Simulation summary

Formula, Symmetry, Case, Method, Result
tetragonal Ir₄La₂GeSb₃, #115, -, r²SCAN, reflectance (450 nm) 43 %; reflectance (550 nm) 41 %; reflectance (633 nm) 44 %; reflectance (650 nm) 45 %
VSbO5, C2/c, 121Sb Mössbauer spectrum, r²SCAN, isomer shift against InSb (Sb) 8.84 mm/s; quadrupole coupling (Sb) 5.73 mm/s; field gradient Vzz (Sb) -13.1 ×10²¹ V/m²; field gradient's asymmetry (Sb) 0.25
monoclinic TlNa₃Cs₂O₄, #14, -, r²SCAN, bulk over shear modulus 2.42; longitudinal sound speed 3.44 km/s; transverse sound speed 1.78 km/s; mean sound speed 1.99 km/s; Debye temperature 221 K; minimum lattice thermal conductivity 0.54 W/(m K)
cubic RuCr₆Si, #200, -, r²SCAN, net moment 0.00 μB per atom
Rb3NpF6, P21/c, -, r2SCAN+U, net moment 0.40 μB per atom
monoclinic AuAgCu₂, #8, -, r²SCAN, plasma frequency 8.07 eV; rms Fermi velocity 11.1 ×10⁵ m/s; resistivity times mean free path 8.61 ×10⁻¹⁶ Ω m²; lowest plasma frequency 7.97 eV; highest plasma frequency 8.19 eV; resistivity times mean free path along best axis 8.06 ×10⁻¹⁶ Ω m²
post-perovskite RuCaO₃, -, -, r²SCAN, electron mass (along c) 0.66 m_e; electron mass (along a) 1.3 m_e; electron mass (along b) 14 m_e
tetragonal Re₄Ge₇, #116, -, r²SCAN, "electrons per atom (filled shells, Re 5d) 6.3; band centre from the valence band top (filled shells, Re 5d) -2.96 eV; electrons per atom (filled shells, Ge 4s) 1.3; band centre from the valence band top (filled shells, Ge 4s) -9.44 eV; electrons per atom (filled shells, Ge 4p) 2.6; band centre from the valence band top (filled shells, Ge 4p) -4.78 eV"
cubic Al₁₆Rh₇Sc₆, #225, -, r²SCAN, colour CIELAB (L*) 73; colour CIELAB (a*) -1; colour CIELAB (b*) 2; colour CIELAB (C*) 2
hexagonal ordered Rb₀.₅K₀.₅Te, #189, -, r2SCAN+rVV10, energy above hull 37 meV/atom; cohesive energy 2.68 eV/atom; density 3.55 g/cm³; formation energy with spin-orbit coupling -0.982 eV/atom
Ce2SiS5, P21/c, -, r²SCAN, electron mass (at 14° from c) 40 m_e
rhombohedral ordered Sr₀.₅Ca₀.₅Te, #166, -, HSE06, theoretical band gap 2.34 eV
orthorhombic Yb₂KF₇, #65, -, r²SCAN, mean Bader basin volume (K) 21.7 Å³; mean Bader basin volume (Yb) 11.7 Å³; mean Bader basin volume (F) 16.1 Å³
monoclinic Sr₂KSbBr₈, #10, -, r2SCAN+rVV10, electron density of states mass 2.3 m_e; effective density of conduction states at 300 K 8.7e+19 per cm³; distance to the next conduction band 0.51 eV; hole mass 1.6 m_e; hole density of states mass 1.9 m_e; effective density of valence states at 300 K 6.3e+19 per cm³
Eu3Sb5O12, I-43m, -, r²SCAN, mean Bader basin volume (Eu) 15.0 Å³; mean Bader basin volume (Sb) 22.0 Å³; mean Bader basin volume (O) 14.1 Å³
Co3Ni6Pt, P21/m, -, r²SCAN, "sizes of spin moments (with spin-orbit coupling, Co) 2.09 μB; sizes of spin moments (with spin-orbit coupling, Ni) 0.82 μB; sizes of spin moments (with spin-orbit coupling, Pt) 0.37 μB; net spin moment (with spin-orbit coupling) 10.73 μB per formula unit"